Task: estimate the r2SCAN result for ScNi3H [P6_3/mmc].
Answer: G-modulus 79 GPa and E-modulus 203 GPa

Task: estimate the r2SCAN result for Sr5PtC2S2 [Cm].
Answer: heat of formation -1.17 eV atom⁻¹

Q: What does r2SCAN give for CaBi2SiO6 [P2_1/c]?
A: The mass per unit volume is 6.67 g/cc and the cohesive energy per atom is 5.11 eV atom⁻¹.

Q: What does r2SCAN+rVV10 give for Mg5Se3S2 [C2/m]?
A: The heat of formation is -1.55 eV atom⁻¹.

Task: estimate the r2SCAN result for Be26Si3P16 [C222].
Answer: G-modulus 79 GPa and E-modulus 186 GPa

Q: What does r2SCAN give for the (121) facet of CoNiB [Ima2]?
A: The E_surf is 2.46 J m-2.

Q: What does HSE06 give for Sc3MoN4 [P2/c]?
A: The calculated minimum direct energy gap is 1.46 eV.

Task: estimate the r2SCAN+U result for NiB2O4 [C2/c].
Answer: mass per unit volume 4.16 g/cc and E_compound − E_competing phases 109 meV per atom